| Formula | System | Theory | Remark | Lower bound on log10 of the ratio of uptake rates, Cu(111) to InGaZnO$_{4}$, at 150 °C | Lower bound on log10 of the ratio of uptake rates, Cu(111) to InGaZnO$_{4}$, at 250 °C | Lower bound on log10 of the ratio of uptake rates, Cu(111) to InGaZnO$_{4}$, at 350 °C | Upper limit of the log10 uptake-rate ratio Cu(111)/InGaZnO$_{4}$ at 150 °C | Upper limit of the log10 uptake-rate ratio Cu(111)/InGaZnO$_{4}$ at 250 °C | Upper limit of the log10 uptake-rate ratio Cu(111)/InGaZnO$_{4}$ at 350 °C |
|---|---|---|---|---|---|---|---|---|---|
| clean Cu(111) compared with amorphous InGaZnO$_{4}$ with an OH density of 6.9 nm⁻² | initial uptake of HfCl4 with no inhibitor, precursor partial pressure 10 Pa | transition-state theory on r2SCAN+rVV10 (no better than guessing on published processes) | this method missed its lab check on sticking probabilities; first steps on ideal surfaces, not a film's selectivity; one patch of a glass that a learned potential made; the limits are for a further step that takes 1 s or no time; the slab has a lower form; this approach missed its lab check on selectivity; uptake on InGaZnO4 may be too high | -3.0 | -5.5 | -7.2 | 0.0 | 0.0 | 0.0 |